- Ag2MoTe4 (space group I-42m): HSE computed smallest direct gap 0.912 eV